{"formula": "bare AlN(10-10)", "case": "surface N atom (bonded to 2 Al, and to Mo of the adsorbate; 0.2 Å above the adsorbate-free surface's top heavy atom) beside reacted MoF6 (split into F4Mo (on Al and N) and 2 × F (on Al)), coverage 1.08 per nm²", "xc": "r2SCAN on r2SCAN+rVV10 geometries", "remark": "other products may be lower", "Q_Bader of N (ground state) [e]": -1.34}
{"formula": "hydroxylated m-HfO2(001) slab with 7.6 bridge-bonded OH per nm² of surface", "case": "N atom (in C12H29N3Ta; bonded to 2 C and Ta) of the adsorbed product of the step O-H* + Ta(NtBu)(NEt2)3 → O-Ta(NtBu)(NEt2)2* + HNEt2, surface coverage 0.95 nm⁻²", "xc": "r2SCAN on r2SCAN+rVV10 geometries", "remark": "the product may have lower forms", "Q_Bader of N (ground state) [e]": -1.24, "Bader atomic charge q(N) in the core-hole final state, hole charge counted [e]": -1.17, "Bader electron gain ΔN of the adsorbate in response to core ionization (overestimates the transferred charge)": 0.18}
{"formula": "wurtzite GaN", "sg": "P63mc", "case": "In on Ga's site next to interstitial Ga, charge +1", "xc": "r2SCAN", "Q_N (Bader, single atom at r = 0.2 Å from the defect centre) [e]": -1.64, "Q_Ga (Bader, single atom at r = 1.9 Å from the defect centre) [e]": 1.57, "Bader charge of one Ga atom 2.1 Å from the defect center (lower value of the 2 types at that distance) [e]": 0.81, "average Bader charge of 2 Ga atoms 2.1 Å from the defect center (higher-valued of 2 types at that distance) [e]": 1.60, "Q_N (Bader, single atom at r = 3.0 Å from the defect centre) [e]": -1.64, "mean Bader charge on 2 N atoms at 3.2 Å from the defect centre [e]": -1.62}
{"formula": "bare (10-10) β-Si3N4", "case": "surface N atom (bonded to 3 Si; 2.0 Å below the adsorbate-free surface's top heavy atom; one of 2 alike) beside reacted SiCl4 (split into Cl2Si (on N) and 2 × Cl (on Si)), surface coverage 0.76 nm⁻²", "xc": "r2SCAN on r2SCAN+rVV10 geometries", "remark": "other products may be lower", "Q_Bader of N (ground state) [e]": -2.30, "Bader atomic charge q(N) in the core-hole final state, hole charge counted [e]": -1.73, "range of initial-state N 1s core-level shifts among like atoms (max − min) [eV]": 0.23}